DFT results

Q: What does PBEsol give for LiRuCl₆ in R3̄ (remark: not the ground state)?
A: The atomic volume is 21.3 Å³/atom.

Q: What does HSE06 give for SnGe₅C₂ in R3m (biaxial ε_∥ = -0.75%, (0001) plane)?
A: The atomic volume is 18.4 Å³/atom.